Simulation summary

crystal; symmetry; expt.; method; remark; static εr
Ac2O2BrCl; P4mm; -; PBEsol; -; 13.8
BaTaSbO6; P312; -; PBEsol; -; 12.8
ordered Ge0.5Si0.5O2; P2; -; PBEsol; -; 5.5
MgCdGe2P4; I-4; -; PBEsol; -; 13.3
ordered AlAs0.25P0.75; P-43m; -; PBEsol; doubtful; 10.8
ScInGa2N4; P2/m; -; PBEsol; doubtful; 55.3
ordered Hf0.5Ti0.5O2; Pmc21; Hf0.5Ti0.5O2 (Pbcn): static permittivity = 33.3 (ceramic, quenched (high) form); PBEsol; -; 14.9
HfZrTiSiO8; I-4m2; -; PBE; -; 18.0